Computed values

## rhombohedral Mg2CdMoO6 (#146)
an independent-particle absorption spectrum (r2SCAN, shifted to HSE06's gap) results
birefringence at 589 nm: 0.037
refractive index at 589 nm: 2.35
theoretical height of the onset of absorption above the band gap: 0.10 eV

## hexagonal WSi2P4 (#194)
an independent-particle absorption spectrum (r2SCAN+rVV10, shifted to HSE06's gap) results
birefringence at 589 nm: 0.015
refractive index at 589 nm: 3.62
theoretical height of the onset of absorption above the band gap: 0.00 eV

## monoclinic KAuI3 (#12)
an independent-particle absorption spectrum (r2SCAN+rVV10, shifted to HSE06's gap) results
remark: on HSE06's gap
birefringence at 589 nm: 0.479
refractive index at 589 nm: 1.85

## triclinic GaSn2Br5 (#2)
an independent-particle absorption spectrum (r2SCAN+rVV10, shifted to HSE06's gap) results
birefringence at 589 nm: 0.072
refractive index at 589 nm: 2.58
theoretical height of the onset of absorption above the band gap: 0.17 eV

## K2S (Fm-3m)
an independent-particle absorption spectrum (r2SCAN+rVV10, shifted to HSE06's gap) results
birefringence at 589 nm: 0.000
refractive index at 589 nm: 1.82
theoretical height of the onset of absorption above the band gap: 0.21 eV

## orthorhombic ZrTi2O6 (#60)
an independent-particle absorption spectrum (r2SCAN, shifted to HSE06's gap) results
birefringence at 589 nm: 0.166
refractive index at 589 nm: 2.36
theoretical height of the onset of absorption above the band gap: 0.05 eV

## Ca2Hg3Zn2F10 (P-1)
an independent-particle absorption spectrum (r2SCAN, shifted to HSE06's gap) results
birefringence at 589 nm: 0.629
refractive index at 589 nm: 1.99
theoretical height of the onset of absorption above the band gap: 0.32 eV

## triclinic Hg3SnF6 (#2)
an independent-particle absorption spectrum (r2SCAN+rVV10, shifted to HSE06's gap) results
birefringence at 589 nm: 1.219
refractive index at 589 nm: 2.37
theoretical height of the onset of absorption above the band gap: 0.55 eV

## AgMoO2(AsO4) (P21/c)
an independent-particle absorption spectrum (r2SCAN, shifted to HSE06's gap) results
birefringence at 589 nm: 0.235
refractive index at 589 nm: 2.18
theoretical height of the onset of absorption above the band gap: 0.08 eV

## tetragonal BaSnTeS (#99)
an independent-particle absorption spectrum (r2SCAN+rVV10, shifted to HSE06's gap) results
birefringence at 589 nm: 0.508
theoretical height of the onset of absorption above the band gap: 0.13 eV

## cubic perovskite SrTiO3
an independent-particle absorption spectrum (r2SCAN, shifted to HSE06's gap) results
birefringence at 589 nm: 0.000
refractive index at 589 nm: 2.32
theoretical height of the onset of absorption above the band gap: 0.39 eV
expt.: refractive index 2.409 (single crystal, at 589 nm, Verneuil boule); SrTiO3 (phase not stated): size of the birefringence 0.001 (single crystal, 99% 18O-substituted, ferroelectric, approximate low-temperature maximum, zero field, rotating analyzer)

## monoclinic Mo2Sb3BO12 (#15)
an independent-particle absorption spectrum (r2SCAN, shifted to HSE06's gap) results
birefringence at 589 nm: 0.205
refractive index at 589 nm: 2.38
theoretical height of the onset of absorption above the band gap: 0.09 eV

## orthorhombic GaO (#58)
an independent-particle absorption spectrum (r2SCAN+rVV10, shifted to HSE06's gap) results
birefringence at 589 nm: 0.240
refractive index at 589 nm: 2.06
theoretical height of the onset of absorption above the band gap: 0.06 eV

## SrZnO2 (Pnma)
an independent-particle absorption spectrum (r2SCAN, shifted to HSE06's gap) results
birefringence at 589 nm: 0.043
refractive index at 589 nm: 1.94
theoretical height of the onset of absorption above the band gap: 0.05 eV

## tetragonal CaZnTi2O6 (#105)
an independent-particle absorption spectrum (r2SCAN, shifted to HSE06's gap) results
birefringence at 589 nm: 0.031
refractive index at 589 nm: 2.38
theoretical height of the onset of absorption above the band gap: 0.34 eV

## cubic K4NbSe4F (#215)
an independent-particle absorption spectrum (r2SCAN, shifted to HSE06's gap) results
birefringence at 589 nm: 0.000
refractive index at 589 nm: 2.16
theoretical height of the onset of absorption above the band gap: 0.13 eV

## orthorhombic SrSbF5 (#57)
an independent-particle absorption spectrum (r2SCAN+rVV10, shifted to HSE06's gap) results
birefringence at 589 nm: 0.049
refractive index at 589 nm: 1.64
theoretical height of the onset of absorption above the band gap: 0.32 eV

## triclinic Tc3O8F5 (#2)
an independent-particle absorption spectrum (r2SCAN+rVV10, shifted to HSE06's gap) results
birefringence at 589 nm: 0.356
refractive index at 589 nm: 2.35
theoretical height of the onset of absorption above the band gap: 0.12 eV

## γ-GaSe (#160)
an independent-particle absorption spectrum (r2SCAN+rVV10, shifted to HSE06's gap) results
birefringence at 589 nm: 0.025
refractive index at 589 nm: 2.90
theoretical height of the onset of absorption above the band gap: 0.25 eV
expt.: GaSe (phase not stated): size of the birefringence 0.35 (at 1000 nm, approximate value), refractive index 3 (at 514 nm, coarsely rounded value)

## rhombohedral AuSiP (#160)
an independent-particle absorption spectrum (r2SCAN+rVV10, shifted to HSE06's gap) results
birefringence at 589 nm: 0.052
refractive index at 589 nm: 3.95
theoretical height of the onset of absorption above the band gap: 0.20 eV

## CaAs2O6 (P-31m)
an independent-particle absorption spectrum (r2SCAN, shifted to HSE06's gap) results
birefringence at 589 nm: 0.057
refractive index at 589 nm: 1.83
theoretical height of the onset of absorption above the band gap: 0.31 eV
expt.: refractive index 1.635 (at 589 nm, greatest principal value)

## rhombohedral BaHgO2 (#166)
an independent-particle absorption spectrum (r2SCAN, shifted to HSE06's gap) results
birefringence at 589 nm: 0.331
refractive index at 589 nm: 1.93
theoretical height of the onset of absorption above the band gap: 0.11 eV

## orthorhombic K4HfTe4 (#62)
an independent-particle absorption spectrum (r2SCAN+rVV10, shifted to HSE06's gap) results
birefringence at 589 nm: 0.021
refractive index at 589 nm: 2.26
theoretical height of the onset of absorption above the band gap: 0.05 eV

## triclinic Hg3Ge3Si5O17 (#1)
an independent-particle absorption spectrum (r2SCAN, shifted to HSE06's gap) results
birefringence at 589 nm: 0.443
refractive index at 589 nm: 1.77
theoretical height of the onset of absorption above the band gap: 0.10 eV

## tetragonal BaHfN2 (#129)
an independent-particle absorption spectrum (r2SCAN, shifted to HSE06's gap) results
birefringence at 589 nm: 0.066
refractive index at 589 nm: 2.69
theoretical height of the onset of absorption above the band gap: 0.04 eV

## In2Sn17 (P1)
an independent-particle absorption spectrum (r2SCAN+rVV10, shifted to HSE06's gap) results
birefringence at 589 nm: 0.326
refractive index at 589 nm: 4.61
theoretical height of the onset of absorption above the band gap: 0.15 eV

## trigonal BaGaGeH (#156)
an independent-particle absorption spectrum (r2SCAN+rVV10, shifted to HSE06's gap) results
birefringence at 589 nm: 0.545
refractive index at 589 nm: 4.25
theoretical height of the onset of absorption above the band gap: 0.04 eV

## Hg6TaTe4F9 (P3m1)
an independent-particle absorption spectrum (r2SCAN, shifted to HSE06's gap) results
birefringence at 589 nm: 0.048
refractive index at 589 nm: 2.48
theoretical height of the onset of absorption above the band gap: 0.11 eV

## InGaO3 II
an independent-particle absorption spectrum (r2SCAN, shifted to HSE06's gap) results
birefringence at 589 nm: 0.013
refractive index at 589 nm: 1.98
theoretical height of the onset of absorption above the band gap: 0.26 eV

## BaS3 (P-421m)
an independent-particle absorption spectrum (r2SCAN+rVV10, shifted to HSE06's gap) results
birefringence at 589 nm: 0.181
refractive index at 589 nm: 2.53
theoretical height of the onset of absorption above the band gap: 0.14 eV

## K2AuSb (Cmcm)
an independent-particle absorption spectrum (r2SCAN+rVV10, shifted to HSE06's gap) results
birefringence at 589 nm: 1.542
refractive index at 589 nm: 3.65
theoretical height of the onset of absorption above the band gap: 0.40 eV

## monoclinic Sr2Sb2O2Se3 (#12)
an independent-particle absorption spectrum (r2SCAN+rVV10, shifted to HSE06's gap) results
birefringence at 589 nm: 3.225
refractive index at 589 nm: 4.55
theoretical height of the onset of absorption above the band gap: 0.14 eV